First-principles data

clean (100)-oriented TiN surface, reaction Ru(EtCp)2 → C14H17Ru* + H* (by C-H scission, on the surface's metal atoms; Ru(EtCp)2 = bis(ethylcyclopentadienyl)ruthenium) at a full inhibitor layer of N,N-dimethylaniline (bound by PhNMe2 → C8H10N* + ½ H2; 2.2 per nm²), 1.78 nm² slab cell, gas phase at 10 Pa | transition-state theory on r2SCAN+rVV10 (remark: not checked against measurements; a higher saddle may lie on the way; with estimated vibrations) | log10 kr (reverse reaction, kr in s⁻¹) at 250 °C: 5.2 | decadic logarithm of the reaction probability per incident molecule at 250 °C: -26.0
clean Ru(0001), reaction HBpin → B(pin)* + H* (HBpin = pinacolborane), 1.01 nm² slab cell, gas phase at 10 Pa | transition-state theory on r2SCAN+rVV10 (remark: this method missed its lab check on sticking probabilities; a higher saddle may lie on the way) | log10 kr (reverse reaction, kr in s⁻¹) at 250 °C: 11.8 | decadic logarithm of the reaction probability per incident molecule at 250 °C: 0.0
clean Mo(110), reaction MoO2Cl2 → MoOCl2* + O* at a full inhibitor layer of pyrrole (bound by pyrrole → C4H4N* + ½ H2; 4.6 per nm²), 1.54 nm² slab cell, gas phase at 10 Pa | transition-state theory on rev-vdW-DF2//r2SCAN+rVV10 (remark: not checked against measurements; from a constrained structure, not a true saddle; includes a rearrangement of the surface; the inhibitors move aside, over an unknown barrier; the top may be a constrained point on the way into the layer; with estimated vibrations) | log10 kr (reverse reaction, kr in s⁻¹) at 400 °C: 4.0
amorphous HfO2 surface with an OH density of 6.7 nm⁻², reaction [C2H3O2]* + Hf(OtBu)4 → OtBu* + [C2H3O2]Hf(OtBu)3* (Hf(OtBu)4 = tetrakis(tert-butoxo)hafnium) at a full inhibitor layer of acetic acid (bound by AcOH + OH* → C2H3O2* + H2O; 6.7 per nm²), 1.19 nm² slab cell, gas phase at 10 Pa | transition-state theory on rev-vdW-DF2//r2SCAN+rVV10 (remark: not checked against measurements; from a constrained structure, not a true saddle; one patch of a glass that a learned potential made; other bonds change too; with estimated vibrations) | log10 kr (reverse reaction, kr in s⁻¹) at 250 °C: 11.4
clean W(110), reaction MoOF4 → MoOF3* + F* at a full inhibitor layer of acetylacetone (enol) (bound by Hacac → C5H7O2* + ½ H2; 2.7 per nm²), 1.48 nm² slab cell, gas phase at 10 Pa | transition-state theory on optB88-vdW//r2SCAN+rVV10 (remark: not checked against measurements; other bonds change too; with estimated vibrations) | log10 kr (reverse reaction, kr in s⁻¹) at 400 °C: 4.7